| Formula | Symmetry | System | Theory | Remark | Result |
|---|---|---|---|---|---|
| orthorhombic Bi2Sb2SeTe5 | Imm2, orthorhombic | - | GGA-PBEsol | doubtful: the cell and its end members may not have kept one structure | enthalpy of mixing ΔH_mix from the Imm2 end members Sb4SeTe5 and Bi4SeTe5 0.772 meV atom⁻¹ |
| hexagonal Ta2CN | P-6m2, hexagonal | - | AM05 | - | near-Fermi-level density of states (DOS, window half-width ≈ 0.4 eV) 0.509 states/eV per atom |
| tetragonal Zr3Mn2Au | P4/mmm, tetragonal | (110) slab, 4.5-Å-thick slab | HSE06 | - | calculated VBM–CBM gap 0.0 eV |
| hexagonal Mg2MnNi3 | P6_3/mmc, hexagonal | (10-10) slab, 4.2-Å-thick slab | HISS | - | calculated VBM–CBM gap 0.0 eV |
| orthorhombic Na4Ag2PSb | Amm2, orthorhombic | S at the Sb position, 1 out of 4 | MACE-MPA-0 (machine-learned potential) | - | substitution energy E_sub -1.1 eV |
| trigonal Ga2AlAs3 | P31m, trigonal | - | HSE06 | - | cell volume per atom 23 Å³/atom |
| rhombohedral Mg4Pt2PdAg | R-3m, rhombohedral | (11-20) slab, 6.7-Å-thick slab | PET-OMat-S (machine-learned potential) | - | surface energy 1.0 J m-2 |
| CaAgGa4 | C2/m | - | PET-OMAD-S (machine-learned potential) | - | heat of formation -0.3 eV atom⁻¹ |
| tetragonal Sc4RuAg3 | P4/mmm, tetragonal | (110) slab, 4.6-Å-thick slab | r²SCAN | - | average nearest-neighbor distance 2.705 Å; film thickness t from the outermost nuclear positions 2.389 Å; minimum nearest-neighbour distance 2.566 Å |
| triclinic Zn2SiGeP3Sb | P1, triclinic | - | optPBE-vdW | - | cell volume per atom 22 Å³/atom |
| tetragonal PbSn4SeTe4 | I4/mmm, tetragonal | - | SevenNet-0 (machine-learned potential) | - | K_0 37 GPa |
| cubic NbCoNiAl | F-43m, cubic | - | r²SCAN | - | heat of formation -0.4 eV atom⁻¹ |
| tetragonal Hf2Ni | I4/mcm, tetragonal | (101) slab, 10.0-Å-thick slab | r²SCAN | - | work function φ 3.7 eV |
| BaSrCa4P4 | C2/m | - | r²SCAN | - | cell volume per atom 30 Å³/atom |
| tetragonal Hf3Te2 | I4/mmm, tetragonal | Ta at the Hf position (13-fold site), 1 out of 15 | optB88-vdW | - | near-Fermi-level density of states (DOS, window half-width ≈ 0.4 eV) 0.583 states/eV per atom |
| hexagonal Mg3AlB8 | P6/mmm, hexagonal | neutral Al vacancy defect, 48-atom host supercell | r²SCAN | - | near-Fermi-level density of states (DOS, window half-width ≈ 0.4 eV) 0.206 states/eV per atom |
| monoclinic PbCd2Se3 | C2/c, monoclinic | (010) slab, 12.3-Å-thick slab | LDA | - | E_vac − E_CBM 4.3 eV |
| rhombohedral Sc4Pd2CuGa | R-3m, rhombohedral | neutral Cu-on-Ga antisite defect, pure-element reservoirs, 32-atom supercell | PET-OMAD-S (machine-learned potential) | - | E_f 0.7 eV |
| monoclinic Ag2In3Sn2 | C2/m, monoclinic | (100) slab, 8.3-Å-thick slab | r²SCAN | - | calculated VBM–CBM gap 0.0 eV |
| Ti8Mo4Ni3Rh | Pm-3m | - | GGA-PBEsol | - | cell volume per atom 14 Å³/atom |
| trigonal Mg2Ga2S5 | P-3m1, trigonal | - | TASK | - | calculated VBM–CBM gap 2.7 eV |
| Mg2Pb3S5 | C2/m | Bi substituting for Pb (site 1 of 2), 1 in 12 | HSE06 | doubtful | calculated largest energy gap near the Fermi level 0.733 eV; total spin magnetic moment of the cell 0.000 μB; maximum atom-resolved spin moment 0.000 μB |
| tetragonal LaCoGeN | P4/nmm, tetragonal | - | PBEsol+DMFT | - | highest long-lived on-site d-electron moment in the paramagnetic (PM) phase 0.177 μB; maximum equal-time d-shell moment 1.400 μB; quasiparticle mass renormalisation 1.290 |
| monoclinic ThZrTiO6 | Cm, monoclinic | (010) slab, 7.8-Å-thick slab | r2SCAN+rVV10 | doubtful: it includes the strain energy of another functional's geometry | surface energy 1.2 J m-2 |